{"formula": "the reaction Rh(acac)(cod)* → Rh(cyclo[CH2CH2CHCHCH2CHCHCH])(acac)* + H* on Rh(111) precovered with 10.2 Si per nm²", "case": "1.57 nm² cell, acac: acetylacetonate, cod: 1,5-cyclooctadiene", "xc": "harmonic transition-state theory on optB88-vdW//rev-vdW-DF2", "remark": "the same calculation in rev-vdW-DF2 missed its lab check on clean surfaces' barriers; the barrier may be far too high, as the path may not begin at the reactant's lowest pose; the surface itself rearranges; only an estimate, as no saddle converged; may be too fast, as any rise to the separated fragments isn't counted", "base-10 logarithm of the reactive sticking coefficient at 300 °C": 0.0}
{"formula": "reaction Mo(CH2CHCH2)Cp(CO)2* → Mo(CH2CHCH2)Cp(CO)* + CO* on Mo(110) precovered with 2.9 CH2CHCH2 per nm²", "case": "slab cell with a surface area of 1.75 nm²", "xc": "harmonic transition-state theory on rev-vdW-DF2", "remark": "this method missed its lab check on clean surfaces' barriers; the layer rearranges into a higher form than its reference, and a lower one may exist; the search may have missed a lower arrangement of the layer; only an estimate, as no saddle converged; may be too fast, as any rise to the separated fragments isn't counted", "log10 of the reactive uptake coefficient at 300 °C, excluding site blocking by the layer": 0.0}
{"formula": "reaction Ru(PhEt)(chd)* → Ru(cyclo[C(CHCH3)CHCHCHCHCH])(chd)* + H* on Ru(0001) precovered with 7.5 O per nm²", "case": "1.59 nm² cell, PhEt: ethylbenzene, chd: 1,3-cyclohexadiene", "xc": "harmonic transition-state theory on RPBE//rev-vdW-DF2", "remark": "any barrier to entering the layer is left out; may be too fast, as any rise to the separated fragments isn't counted", "log10 of the reactive uptake coefficient at 300 °C, excluding site blocking by the layer": -18.4}
{"formula": "*CH3CH2OH → *CH3CHOH + *H on Ir(111) predosed with fluorine to 11.6 atoms nm⁻²", "case": "slab cell with a surface area of 1.03 nm²", "xc": "harmonic transition-state theory on optB88-vdW//rev-vdW-DF2", "remark": "the same calculation in rev-vdW-DF2 missed its lab check on clean surfaces' barriers; any barrier to entering the layer is left out", "log10 of the reactive uptake coefficient at 300 °C, excluding site blocking by the layer": 0.0}
{"formula": "reaction HCl* → Cl* + H* on Si-terminated tetragonal MoSi2(112) precovered with 8.1 Cl per nm²", "case": "slab cell with a surface area of 1.24 nm²", "xc": "harmonic transition-state theory on r²SCAN+rVV10//rev-vdW-DF2", "remark": "the same calculation in rev-vdW-DF2 missed its lab check on clean surfaces' barriers; the layer has a lower arrangement that the search missed; the surface itself rearranges; counts from the reactant's rearranged layer; the top may be too high, as its layer is in a higher form than the reactant's; may include a further rebuilding of the surface", "log10 of the reactive uptake coefficient at 300 °C, excluding site blocking by the layer": -6.7}
{"formula": "elementary step Al(CH3)2Cl* → Al(CH3)Cl* + CH3* over the Al termination of θ-CuAl2(001) in the presence of 2.2 preadsorbed acac ligands per nm²", "case": "1.83 nm² cell, acac: acetylacetonate", "xc": "harmonic transition-state theory on optB88-vdW//rev-vdW-DF2", "remark": "the same calculation in rev-vdW-DF2 missed its lab check on clean surfaces' barriers; the layer has a lower arrangement that the search missed; the surface itself rearranges; any barrier to entering the layer is left out; may be too fast, as any rise to the separated fragments isn't counted", "log10 of the reactive uptake coefficient at 300 °C, excluding site blocking by the layer": -0.1}